DFT results

Formula, Symmetry, System, Functional, Theoretical VBM–CBM gap [eV], measured
Zn2SeTe, #115, "[001] axis strained by +3%, remaining dimensions unchanged", PBE0, 2.26, "unstrained ZnSe0.5Te0.5 (alloy, F-43m): band gap = 2.3 eV"
AlBAs2, #115, under an applied pressure of 2 GPa, HSE06@PBE, 1.28, -